* β-Si3N4 (P63/m), Ta on Si's site, charge 0, spin 1/2, about Cs symmetry, nucleus: N with 3 Si at 1.74 to 1.76 Å, 3.16 Å from the atom with the most spin: HSE06 a_iso(¹⁴N) 9.71 MHz, dipolar hyperfine coupling T of ¹⁴N (A∥ = A_iso + 2T) 0.84 MHz, ¹⁴N quadrupole coupling constant e²qQ/h -2.26 MHz, asymmetry parameter η 0.26, site spin magnetisation (Voronoi-cell integration) 0.028 electrons, spin-up minus spin-down s occupation in the atom's PAW sphere 0.003 electrons